Computed values

Within DFT (PBE), Ta₃B₂C₂ in Immm is found to have a net moment of 0.0 μB/atom.

Within HSE06 hybrid DFT, NaSb in P2₁2₁2₁ is found to have a net moment of 0.0 μB/atom.

Within r2SCAN meta-GGA, Ga₂Pt₃Y in P6/mmm is found to have a net moment of 0.0 μB/atom.

VCr₂S₃ in P6₃/mcm was studied in r2SCAN+rVV10, where its net moment equals 0.0 μB/atom.

Ir₂Co₂Fe in R3̄m was studied in r2SCAN meta-GGA, where its net moment equals 0.2 μB/atom.

Al₈Mo₃ in C2/m was studied in DFT (PBE), where its net moment equals 0.0 μB/atom.

ReNaO₄ in Cmcm was studied in DFT (PBE), where its net moment equals 0.0 μB/atom.

Na2MoTcO6 in P21/c was studied in r2SCAN+rVV10, where its net moment equals 0.0 μB/atom.

Within DFT (PBE), GaVPd₂ in I4/mmm is found to have a net moment of 0.0 μB/atom.

Within r2SCAN+D4, ZnHg₃Br₄ in C2/m is found to have a net moment of 0.0 μB/atom.

Within r2SCAN+rVV10, La₂BaS₄ in C2/m is found to have a net moment of 0.0 μB/atom.

Within DFT (PBE), Ru₂MgSi₂ in I4/mmm is found to have a net moment of 0.0 μB/atom.

LuCu3Mn4O12 in Im-3 was studied in r2SCAN meta-GGA, where its net moment equals 0.5 μB/atom.

NbNTe in Pmmn was studied in r2SCAN meta-GGA, where its net moment equals 0.0 μB/atom.

Within r2SCAN+rVV10, CdNiCs₂H₆ in Fm3̄m is found to have a net moment of 0.0 μB/atom.

BiLuO₃ in R3c was studied in r2SCAN+rVV10, where its net moment equals 0.0 μB/atom.

Nd2MnPdO6 in P21/c was studied in r2SCAN+U (remark: 4f moments left out), where its net moment equals 0.0 μB/atom.

CsFeO in I4/mmm was studied in r2SCAN+U, where its net moment equals 0.0 μB/atom.

CaLi₂ in Fd3̄m was studied in r2SCAN meta-GGA, where its net moment equals 0.0 μB/atom.

OsNiSe₄ in P2₁/c was studied in r2SCAN meta-GGA, where its net moment equals 0.0 μB/atom.

Ga₂Na₂Se₃ in C2/m was studied in r2SCAN meta-GGA, where its net moment equals 0.0 μB/atom.

InRhHo in P6̄2m was studied in r2SCAN meta-GGA (remark: 4f moments left out), where its net moment equals 0.0 μB/atom.

CuPd₃ in Fm3̄m was studied in DFT (PBE), where its net moment equals 0.0 μB/atom.

NiSiP₄ in P2₁/c was studied in r2SCAN meta-GGA, where its net moment equals 0.0 μB/atom.